Simulation summary

Bi₂Se₅ in C2/m was studied in rev-vdW-DF2, where its theoretical lowest direct band-gap energy E_dir equals 0.462 eV.
Zn₆S₃Se₂Te in R3m (+1.5% shear strain between [0001] and [1-100]) was studied in DFT-HSE06, where its ⟨dNN⟩ equals 2.400 Å, its shortest bond length from Zn to its first coordination sphere equals 2.333 Å and its maximum distance from Zn to its first-shell neighbors equals 2.655 Å.
Within DFT-HSE06, Pb₄CdS₂Te₃ in Cm is found to have a theoretical VBM–CBM gap of 0.92 eV.
Within rVV10, C₂H₆Cl₅SeTa in Cmc2₁ (at 2 GPa) is found to have a reciprocal of the direction-averaged inverse hole effective mass of 2.699 mₑ.